According to DFT-r2SCAN, SmOF in Pnma has a heat of formation of -4.1 eV per atom.
According to r2SCAN with spin–orbit coupling, AcLi2NaAs2 in P-3m1 has a valence-band ΔSO of 0.33 eV, a valence-band spin splitting of 0.00 meV, a valence-band spin-splitting constant of 0.00 eV Å, a conduction band spin-splitting energy of 0.00 meV and a spin-splitting coefficient αCB of 0.00 eV Å.
According to r2SCAN+rVV10, vacancy-ordered double perovskite PdCs2I6 has a CIELAB lightness of 36, a CIELAB a* of 12, a CIE 1976 b* coordinate of -21 and a CIELAB chroma C* of 24.
According to DFT-r2SCAN, Ba2SmOsO6 in Fm-3m has an electron band mass of 0.73 m0.
At the r2SCAN+rVV10 level, NpSe4Cl6 in P-1 shows an absolute value of the spin moment μS at the Np site (SOC included) of 2.68 μB and a total spin moment (SOC included) of 2.87 μB per formula unit.
According to DFT-r2SCAN, SnZn2Au4Mg in R-3m has an imaginary dielectric function ε2 (interband only) at 3 eV of 5.4 and an imaginary dielectric function ε2 (interband only) at 5 eV of 4.0.
At the DFT-r2SCAN level, ordered Zr3In0.5Ga0.5 in Pm-3 shows a K0 of 102 GPa.
According to DFT-r2SCAN, NbPN3 in Amm2 has a second-order elastic constant C44 of 38.2 GPa, a second-order elastic constant C55 of 63.9 GPa and a second-order elastic constant C66 of 99.7 GPa.
According to r2SCAN+rVV10, Rb2Mg3SnAs4 in Cm has an electronic DOS at the Fermi energy of 0.012 per eV per atom.
At the DFT-r2SCAN level, Ir2ScB2 in I4/mmm shows an ωp of 5.28 eV, an rms band velocity at the Fermi level of 6.35 ×10⁵ m/s, a figure of merit ρ0λ of 11.7 ×10⁻¹⁶ Ω m², a plasma frequency along the direction where it is lowest of 4.74 eV, a Drude plasma energy (maximum over directions) of 6.23 eV and a ρλ product along the best axis of 8.15 ×10⁻¹⁶ Ω m².
According to DFT-r2SCAN, AlZn4Ag7 in C2/m has an ωp of 8.28 eV, an rms band velocity at the Fermi level of 13.0 ×10⁵ m/s, a figure of merit ρ0λ of 9.53 ×10⁻¹⁶ Ω m², a plasma frequency along the direction where it is lowest of 7.81 eV, a Drude plasma energy (maximum over directions) of 8.59 eV and a ρλ product along the best axis of 8.96 ×10⁻¹⁶ Ω m².
At the DFT-r2SCAN level, BeSiAsP in I212121 shows a Si 3p orbital occupancy per atom of 2.4, an As 4s orbital occupancy per atom of 1.4, an As 4s-band center vs. VBM (occupied states) of -11.11 eV, an As 4p orbital occupancy per atom of 3.6, an As 4p-band center vs. VBM (occupied states) of -3.13 eV and a P 3p orbital occupancy per atom of 3.7.
According to DFT-r2SCAN, CuYPbSe2S in Cmcm has an effective electron mass in the a direction of 0.41 m0, an electron effective mass along the b axis of 0.68 m0 and an electron effective mass along [001] of 2.9 m0.
According to r2SCAN+U, CeCsP4O12 in P21 has an electric field gradient Vzz at Cs of -5.16 ×10²¹ V/m², an asymmetry parameter of the electric field gradient at Cs of 0.92, an absolute value of the nuclear quadrupole coupling constant of cesium of 0.428 MHz and a highest NQR transition frequency for Cs of 0.083 MHz.
At the DFT-r2SCAN level, AuLa4Ge in Pnma shows a mean Bader atomic volume of lanthanum of 27.6 Å3, a mean Bader atomic volume of gold of 36.9 Å3 and a mean Bader atomic volume of germanium of 34.8 Å3.
According to r2SCAN+rVV10, C12H13Br2OP in Cc has an electron DOS effective mass of 6.5 m0, a NC (300 K) of 4.2e+20 per cm³, a gap to the next-higher conduction band of 0.00 eV, an effective hole mass of 13 m0, a hole DOS mass mdh of 9.9 m0 and a VB effective density of states at 300 K of 7.8e+20 per cm³.
At the DFT-r2SCAN level, Sc4Ru2CuAl in R-3m shows a shear modulus G of 44.5 GPa, an E of 119 GPa, a negative ratio of transverse to axial strain of 0.34, a crystallographic density Dx of 5.73 g cm⁻³, a bulk modulus (K) of 121 GPa and an elastic anisotropy index Aᵁ of 0.48.
At the DFT-r2SCAN level, ZnCm2TiO6 in P21/c shows a Zn 3d orbital occupancy per atom of 9.9, a Zn 3d-band center vs. VBM (occupied states) of -4.64 eV, a Cm 6d electron count per atom (filled states) of 1.2, a centre of the filled Cm 6d band with respect to the valence band maximum of -3.23 eV, a Cm 5f electron count per atom (filled states) of 7.1 and a centre of the filled Cm 5f band with respect to the valence band maximum of -0.76 eV.
At the DFT-r2SCAN level, Sc4Ni2CuAg in R-3m shows a real part of the dielectric constant at a wavelength of 633 nm of 1.1 and a dielectric loss factor ε″ at 633 nm wavelength of 8.3.
According to r2SCAN+rVV10 shifted to the HSE06 gap, PaMg2Na3Te6 in C2/m has a static index of refraction (electronic only) of 2.61, a clamped-ion dielectric permittivity ε(∞) of 6.83, an index of refraction at 589 nm of 3.01, a static electronic birefringence of 0.173, a Δn at 589 nm of 0.343 and a direct absorption edge (α = 1 μm⁻¹) of 2.35 eV.
At the r2SCAN+U+rVV10 level, VAgBr4 in C2/c shows a mean Bader atomic volume of silver of 19.6 Å3, a mean Bader atomic volume of vanadium of 10.4 Å3 and a mean Bader atomic volume of bromine of 32.3 Å3.
According to DFT-r2SCAN, PbSbO5P in P-1 has a closest P–O contact distance of 1.54 angstrom, a closest Sb–O contact distance of 1.99 angstrom and a closest Pb–O contact distance of 2.44 angstrom.
According to DFT-r2SCAN, ZrTi3As2P2 in P3m1 has a Fermi-level DOS projected onto Zr 4d orbitals (per eV per Zr atom) of 0.48, a Fermi-level DOS projected onto Ti 3d orbitals (per eV per Ti atom) of 0.70, a Fermi-level DOS projected onto As 4s orbitals (per eV per As atom) of 0.005, a Fermi-level DOS projected onto As 4p orbitals (per eV per As atom) of 0.042 and a Fermi-level DOS projected onto P 3p orbitals (per eV per P atom) of 0.028.
According to r2SCAN+rVV10 shifted to the HSE06 gap, SnCdNa2Se4 in I-4 has a calculated E_onset − Eg of 0.09 eV, a direct absorption edge (α = 10 μm⁻¹) of 3.14 eV, a direct optical absorption coefficient α at λ = 589 nm of 0.00 per μm and an ideal PCE at 0.5 μm absorber thickness (direct transitions only) of 14.5 %.